Calculated properties

According to r2SCAN+rVV10, the reaction Ga-O + HF → Ga-F + H-O of one molecule with one Ga-O bond in glassy Ga2O3 (in the pre-reactive complex formed at one typical 1.84 Å bond, where the Ga to be attacked has 5 O neighbours in the host and the leaving O binds 3 Ga at 99° and 129° to that bond) (remark: a learned potential made the glass; other bonds change too) has a distance from the attacked Ga to the leaving O of 1.84 Å, a distance from the attacked Ga to the molecule's F of 2.82 Å, a distance from the molecule's F to the transferred H of 1.01 Å and a distance from the leaving O to the transferred H of 3.89 Å.